Calculated properties

Si₆CSn₅ [Cm, #8], +1.2% uniaxial strain along [100]; GGA-PBE; average volume per atom: 22.4 Å3/atom
Li2BiNbO6 [P4/m], at 16 GPa; r²SCAN+SOC; calculated band gap: 0.91 eV